We ran HSE on substitutional silicon on the aluminum site (Si_Al) (9-fold site) in CoAgAl3 in P3m1, no. 156 (1 of 27 replaced) and found that its D(E) averaged from about 0.4 eV below to about 0.4 eV above E_F is 0.206 states/eV per atom.

When Hg substituting for Al in FeAlGe in P4/nmm (1 in 8) is calculated with HISS, the D(E) averaged from about 0.4 eV below to about 0.4 eV above E_F is 0.203 states/eV per atom, the spin polarisation near the Fermi level is 31.30 %, the total spin magnetic moment of the cell is 7.371 μB and the highest spin magnetic moment among all atomic sites is 2.106 μB.

When Ti8Si2C3N in Cm, no. 8 is calculated with HSEsol, the D(E) averaged from about 0.4 eV below to about 0.4 eV above E_F is 0.313 states/eV per atom and the mixing enthalpy with respect to Cmcm Ti4SiN2 and Cmcm Ti4SiC2 is -8.061 meV atom⁻¹.

When Co substituting for Ni in MnNi2Zn in Fm-3m (1 in 16) is calculated with r²SCAN, the D(E) averaged from about 0.4 eV below to about 0.4 eV above E_F is 0.320 states/eV per atom, the spin polarisation near the Fermi level is 6.11 %, the total spin magnetic moment of the cell is 39.46 μB and the highest spin magnetic moment among all atomic sites is 3.696 μB.

When a neutral interstitial hydrogen atom (H_i) in Ca2MnNi4As3 in P-4m2, no. 115 (30-atom simulation cell) is calculated with r2SCAN+rVV10 (remark: not the ground state), the D(E) averaged from about 0.4 eV below to about 0.4 eV above E_F is 0.583 states/eV per atom, the spin polarisation near the Fermi level is 4.95 %, the total spin magnetic moment of the cell is 11.84 μB and the highest spin magnetic moment among all atomic sites is 3.877 μB.

We ran GGA-PBEsol on Hf2Ta3Nb3C8 in C2/m and found that its D(E) averaged from about 0.4 eV below to about 0.4 eV above E_F is 0.320 states/eV per atom, its G_H is 217.9 GPa, its Young's modulus (Voigt–Reuss–Hill average) is 530.2 GPa and its Poisson's ratio (Voigt–Reuss–Hill average) is 0.217.

When substitutional barium on the lanthanum site (Ba_La) in SrLaRu2Ge2 in P4mm, no. 99 (1 of 4 replaced) is calculated with r²SCAN, the D(E) averaged from about 0.4 eV below to about 0.4 eV above E_F is 0.552 states/eV per atom.

We ran BEEF-vdW on K4PtP2 in R-3m, no. 166 and found that its D(E) averaged from about 0.4 eV below to about 0.4 eV above E_F is 0.662 states/eV per atom.

When a neutral germanium self-interstitial (Ge_i) in V10Ge7 in P-31m, no. 162 (34-atom simulation cell) is calculated with DFT-LDA, the D(E) averaged from about 0.4 eV below to about 0.4 eV above E_F is 0.850 states/eV per atom.

When Sc2Cu3Ga in R-3m, no. 166 is calculated with r2SCAN+D3(BJ)-ATM, the D(E) averaged from about 0.4 eV below to about 0.4 eV above E_F is 0.662 states/eV per atom.

We ran AM05 on copper(I) tetrathiophosphate in P-43m, no. 215 and found that its D(E) averaged from about 0.4 eV below to about 0.4 eV above E_F is 0.182 states/eV per atom.

When Ta2MoCo8Ni in P3m1, no. 156 is calculated with GGA-PBEsol, the D(E) averaged from about 0.4 eV below to about 0.4 eV above E_F is 1.340 states/eV per atom, the spin polarisation near the Fermi level is -17.44 % and the highest spin magnetic moment among all atomic sites is 1.016 μB.

We ran HSEsol on substitutional chromium on the cobalt site (Cr_Co) in Co3Si in P63/mmc, no. 194 (1 of 18 replaced) (remark: doubtful: the cells may be in different spin or electronic states, so their differences needn't come from the stated change) and found that its D(E) averaged from about 0.4 eV below to about 0.4 eV above E_F is 0.311 states/eV per atom.

When hafnium dodecaboride in Fm-3m, no. 225 is calculated with DFT-LDA, the D(E) averaged from about 0.4 eV below to about 0.4 eV above E_F is 0.099 states/eV per atom.

When a neutral cobalt-site vacancy (V_Co) in Ca3CoRhO6 in R-3c, no. 167 (44-atom simulation cell) is calculated with r2SCAN+rVV10 (remark: doubtful: the run may have ended in a false, metastable or unconverged electronic or spin state), the D(E) averaged from about 0.4 eV below to about 0.4 eV above E_F is 0.394 states/eV per atom and the spin polarisation near the Fermi level is -72.85 %.

When a neutral barium self-interstitial (Ba_i) in Ba5Ga5Sn in P-6m2, no. 187 (33-atom simulation cell) is calculated with HSE, the D(E) averaged from about 0.4 eV below to about 0.4 eV above E_F is 0.257 states/eV per atom.

We ran r²SCAN on Au3Zn7Cu in Cm, no. 8 and found that its D(E) averaged from about 0.4 eV below to about 0.4 eV above E_F is 0.209 states/eV per atom and its mixing enthalpy with respect to C2/m Au3Cu8 and C2/m Au3Zn8 is -29.17 meV atom⁻¹.

We ran HISS on a neutral indium-on-magnesium antisite defect (In_Mg) in ordered MgIn0.5Ga0.5 in P4/mmm, no. 123 (32-atom simulation cell) and found that its D(E) averaged from about 0.4 eV below to about 0.4 eV above E_F is 0.314 states/eV per atom.

When substitutional ruthenium on the iron site (Ru_Fe) (site 1 of 6) in Fe6Pt2PdNi in P4mm, no. 99 (8.33% Ru substitution) is calculated with r²SCAN, the D(E) averaged from about 0.4 eV below to about 0.4 eV above E_F is 0.721 states/eV per atom, the spin polarisation near the Fermi level is -51.83 %, the total spin magnetic moment of the cell is 39.02 μB and the highest spin magnetic moment among all atomic sites is 3.306 μB.

When substitutional hafnium on the titanium site (Hf_Ti) in L12 TiIr3 (1 of 8 replaced) is calculated with HSE, the D(E) averaged from about 0.4 eV below to about 0.4 eV above E_F is 0.534 states/eV per atom.

We ran r²SCAN on a neutral Pt-on-Rh antisite in RhPtPdSn in Pmmm (32-atom cell) and found that its D(E) averaged from about 0.4 eV below to about 0.4 eV above E_F is 0.708 states/eV per atom.

When MgTi2Rh3 in P4/mmm, no. 123 is calculated with r2SCAN+SOC, the D(E) averaged from about 0.4 eV below to about 0.4 eV above E_F is 0.737 states/eV per atom.

When CaZn3Ga in I4mm, no. 107 is calculated with GGA-PBEsol, the D(E) averaged from about 0.4 eV below to about 0.4 eV above E_F is 0.399 states/eV per atom.

We ran HSE on Hf3SiC in Cmcm, no. 63 and found that its D(E) averaged from about 0.4 eV below to about 0.4 eV above E_F is 0.401 states/eV per atom.

When a neutral platinum-site vacancy (V_Pt) (site 3 of 3) in HfPt3Se5Te3 in P3m1, no. 156 (36-atom simulation cell) is calculated with rVV10, the D(E) averaged from about 0.4 eV below to about 0.4 eV above E_F is 0.395 states/eV per atom.

We ran BEEF-vdW on substitutional tin on the aluminum site (Sn_Al) (site 3 of 3) in Ca2MgAu3Al4 in C222, no. 21 (1 of 12 replaced) and found that its D(E) averaged from about 0.4 eV below to about 0.4 eV above E_F is 0.491 states/eV per atom.

We ran DFT-LDA on Cu14ZnGe in Amm2, no. 38 and found that its D(E) averaged from about 0.4 eV below to about 0.4 eV above E_F is 0.301 states/eV per atom.

When Pb substituting for In (next to 3 Cu, 6 In and 2 Ni) in NiCuIn3 in P3m1 (1 in 18) is calculated with HSE, the D(E) averaged from about 0.4 eV below to about 0.4 eV above E_F is 0.224 states/eV per atom.

We ran GGA-PBEsol on a neutral aluminum-site vacancy (V_Al) (site 1 of 6) in Ru3NiAl6 in Amm2, no. 38 (30-atom simulation cell) (remark: doubtful: the average over energy may be far from the value at the Fermi level itself, and can even change the other way) and found that its D(E) averaged from about 0.4 eV below to about 0.4 eV above E_F is 0.373 states/eV per atom.

We ran r²SCAN on substitutional phosphorus on the arsenic site (P_As) in La4GeAs2 in I-42d, no. 122 (1 of 8 replaced) and found that its D(E) averaged from about 0.4 eV below to about 0.4 eV above E_F is 0.798 states/eV per atom.

We ran HSE on substitutional bismuth on the tin site (Bi_Sn) (next to 1 Ge, 2 Si and 1 Sn) in ordered Sn0.4Ge0.2Si0.4 in P-1, no. 2 (1 of 12 replaced) and found that its D(E) averaged from about 0.4 eV below to about 0.4 eV above E_F is 0.149 states/eV per atom.

We ran BEEF-vdW on substitutional lead on the hafnium site (Pb_Hf) in 1T-hafnium(IV) telluride in P-3m1, no. 164 (1 of 9 replaced) and found that its D(E) averaged from about 0.4 eV below to about 0.4 eV above E_F is 0.338 states/eV per atom.